formula; case; theory; remark; infrared intensity (per cell, field normal to the surface) [km/mol]
α-cristobalite SiO2(101) with 4.9 single silanols per nm²; "band of the Hf-O stretch of O bonded to Hf and In (mixed with the motion of the slab's own bonds; one mode per cell) at the reacting site after the step Hf-O-H* + InMe3 → Hf-O-InMe2* + CH4 (earlier: HfCl4 binds at O-H and loses Cl as HCl, then H2O replaces the grafted group's Cl with OH, releasing HCl (three times)), 1.6 nm² cell"; r2SCAN+rVV10; "not checked against measurements; the product may have lower forms; less sure, as it couples to atoms that were held"; 45
H-saturated Ge(100)-2×1 (two H per dimer, one on each Ge); "band of the Hf-N stretch of N bonded to two C and Hf (mixed with the N-C stretch of CH2 bonded to C and N; the lower in wavenumber of 2 such; one mode per cell) at the reacting site after the step Ge-H* + Hf(NEtMe)4 → Ge-Hf(NEtMe)3* + HNEtMe, 1.3 nm² cell"; r2SCAN+rVV10; "not checked against measurements; the product may have lower forms"; 0.1
amorphous Si3N4 surface carrying 4.3 × 10¹⁴ NH2/cm² and 4.3 × 10¹⁴ NH/cm²; band of the antisymmetric N-H stretch of hydrogen-bonded NH2 bonded to Si (one mode per cell) at the reacting site before the step N-H* + Hf(NMe2)4 → N-Hf(NMe2)3* + HNMe2, 1.2 nm² cell; r2SCAN+rVV10; "not checked against measurements; one small patch, and a learned potential made the glass"; 1.0
hydroxylated (0001)-oriented wurtzite ZnO surface with 5.6 × 10¹⁴ bridging OH/cm²; band of the Hf-Cl stretch of Cl bonded to Hf (one mode per cell) at the reacting site after the step O-H* + HfCl4 → O-HfCl3* + HCl, 1.1 nm² cell; rev-vdW-DF2; "not checked against measurements; the slab has an unscreened polarization field; the product may have lower forms"; 37
hydroxylated (-111)-oriented monoclinic HfO2 surface with 2.3 × 10¹⁴ terminal and 2.3 × 10¹⁴ bridging OH per cm²; "band of the Al-C stretch of CH3 bonded to Al and Hf (mixed with the Al-O stretch of OH bonded to Al and Hf; one mode per cell) at the reacting site after the step O-H* + AlMe3 → O-AlMe2* + CH4, 1.3 nm² cell"; r2SCAN+rVV10; "not checked against measurements; the product may have lower forms"; 1.2
Ir(111), with a quarter layer of O in fcc hollows (2×2); "band of the bend of CH bonded to two C and Ru (mixed with the C-C stretch of CH bonded to two C and Ru; the 4th highest in wavenumber of 6 such; 2 modes per cell) at the reacting site after the step RuCp2 → Ru(C5H5)* + C5H5*, 1.0 nm² cell"; PBEsol; "not checked against measurements; the product may have lower forms"; 1.3
bare Mo(110); "band of the C-H stretch of CH3 bonded to C (the lower in wavenumber of 2 such; one mode per cell) at the reacting site before the step Et* + H* → C2H6 (earlier: C2H6 dissociates at a bond to H), 1.1 nm² cell"; r2SCAN+rVV10; not checked against measurements; 9.9
H-saturated Si(100)-2×1 (two H per dimer, one on each Si); "band of the Si-C stretch of CH bonded to two C and Si (mixed with the motion of the slab's own bonds; one mode per cell) at the reacting site after the step Si-H* + CoCp2 → Si-C5H5* + CoH(C5H5), 1.2 nm² cell"; r2SCAN+rVV10; "not checked against measurements; the product may have lower forms; less sure, as it couples to atoms that were held"; 8.2
bare ruthenium (0001) substrate; "band of the symmetric Ru-Mo stretch of Mo bonded to two Cl and four Ru (mixed with the symmetric Mo-Cl stretch of Cl bonded to Mo and Ru; one mode per cell) at the reacting site after the step MoCl3* → MoCl2* + Cl* (earlier: MoCl5 dissociates at its bond to Cl, then the fragment gives Cl to the face), 1.0 nm² cell"; PBEsol; "not checked against measurements; other bonds also changed, which the equation doesn't show; the product may have lower forms"; 3.0
AlN(10-10) with 1 ML OH atop surface Al and 1 ML H atop surface N (one per site); band of the Al-O stretch of OH bonded to Al and Hf (one mode per cell) at the reacting site after the step O-H* + Hf(NMe2)4 → O-Hf(NMe2)3* + HNMe2, 0.9 nm² cell; r2SCAN+rVV10; "not checked against measurements; noisy force constants; the product may have lower forms"; 33
bare cobalt (0001) substrate; "band of the skeletal bend at CH bonded to two C and Co (mixed with the Co-C stretch of CH bonded to two C and Co; the lower in wavenumber of 2 such; one mode per cell) at the reacting site after the step aniline → NHPh* + H* (aniline dissociates at a bond to H), 0.8 nm² cell"; r2SCAN+rVV10; "not checked against measurements; the product may have lower forms"; 0.1
bare rhodium (111) substrate; "band of the rock of CH3 bonded to N (the highest in wavenumber of 3 such; one mode per cell) at the reacting site before the step NMe2* + H* → HNMe2 (earlier: HNMe2 dissociates at a bond to H), 1.0 nm² cell"; rev-vdW-DF2; not checked against measurements; 0.6